Ca₂O₇V₂ (P1̄, triclinic), [010] axis strained by +3%, remaining dimensions unchanged | DFT (r2SCAN) | average nearest-neighbour interatomic distance: 1.830 Å | minimum first-shell distance around V: 1.663 Å | distance from vanadium to the furthest atom in its first coordination sphere: 2.066 Å
BaSe₃ (P4̄2₁m, tetragonal), lattice fixed to that of BaTe₃ | DFT-PBEsol | average nearest-neighbour interatomic distance: 2.691 Å | first-shell ⟨d⟩ at the Se site: 2.985 Å
Zr3Nb3Ir2 (Pmm2), on the lattice of Ti3Nb3Ir2 | DFT (r2SCAN) | average nearest-neighbour interatomic distance: 2.590 Å | average distance from the Zr site to its 14 nearest neighbors: 2.949 Å
Cr₇Mo (I4/mmm, tetragonal), biaxially strained by +2% in the (001) plane, cell otherwise fixed | DFT (r2SCAN) | average nearest-neighbour interatomic distance: 2.510 Å | minimum first-shell distance around Mo: 2.544 Å | distance from molybdenum to the furthest atom in its first coordination sphere: 2.544 Å
ZnGeAs2 (R3m), on the lattice of ZnSnAs2 | DFT-PBEsol | average nearest-neighbour interatomic distance: 2.493 Å | average distance from the Ge site to its 4 nearest neighbors: 2.572 Å
TiNbRu2 (P4/mmm), +1.2% shear strain between [100] and [001] | DFT (r2SCAN) | average nearest-neighbour interatomic distance: 2.682 Å | minimum first-shell distance around Ru: 2.682 Å | distance from ruthenium to the furthest atom in its first coordination sphere: 2.713 Å
ordered Ga₀.₅Al₀.₅P₀.₂₅As₀.₇₅ (Amm2, orthorhombic), lattice fixed to that of Ga₂Al₂PSb₃ | DFT (r2SCAN) | average nearest-neighbour interatomic distance: 2.568 Å | average distance from the As site to its 4 nearest neighbors: 2.605 Å
orthorhombic Bi₂O₅Si (Cmc2₁, orthorhombic), [100] axis strained by -3%, remaining dimensions unchanged | DFT (r2SCAN) | average nearest-neighbour interatomic distance: 1.892 Å | minimum first-shell distance around Si: 1.601 Å | distance from silicon to the furthest atom in its first coordination sphere: 1.663 Å
NbScSn (P4/nmm, tetragonal), lattice fixed to that of ScNbGe | DFT (r2SCAN) | average nearest-neighbour interatomic distance: 2.792 Å | average distance from the Sn site to its 9 nearest neighbors: 2.827 Å
GeSi₄Sn (P3m1, trigonal), [0001] axis strained by +1.6%, remaining dimensions unchanged | DFT (r2SCAN) | average nearest-neighbour interatomic distance: 2.428 Å | minimum first-shell distance around Si: 2.367 Å | distance from silicon to the furthest atom in its first coordination sphere: 2.631 Å
CoRh (Amm2, orthorhombic), lattice fixed to that of FeCo | DFT-PBEsol | average nearest-neighbour interatomic distance: 2.367 Å | average distance from the Rh site to its 12 nearest neighbors: 2.424 Å
Al₆InN₇ (R3m, rhombohedral), [0001] axis strained by +1%, remaining dimensions unchanged | DFT (r2SCAN) | average nearest-neighbour interatomic distance: 1.909 Å | minimum first-shell distance around Al: 1.868 Å | distance from aluminum to the furthest atom in its first coordination sphere: 1.924 Å
Al₂As₆GaIn₃ (P4̄m2, tetragonal), lattice fixed to that of In₃GaAl₂Sb₆ | DFT (r2SCAN) | average nearest-neighbour interatomic distance: 2.720 Å | average distance from the As site to its 4 nearest neighbors: 2.754 Å
ordered Sn₀.₂₅Ge₀.₇₅S (Pm, monoclinic), lattice fixed to that of SnGe₃Se₄ | r2SCAN+rVV10 | average nearest-neighbour interatomic distance: 2.453 Å | average distance from the S site to its 3 nearest neighbors: 2.513 Å
HfMoSi (P6̄2m, hexagonal), lattice fixed to that of TaMoSi | DFT (r2SCAN) | average nearest-neighbour interatomic distance: 2.561 Å | average distance from the Hf site to its 11 nearest neighbors: 2.817 Å
tetragonal HfO₃Sr (I4/mcm, tetragonal), biaxially strained by +3% in the (001) plane, cell otherwise fixed | DFT (r2SCAN) | average nearest-neighbour interatomic distance: 2.218 Å | minimum first-shell distance around Hf: 2.074 Å | distance from hafnium to the furthest atom in its first coordination sphere: 2.124 Å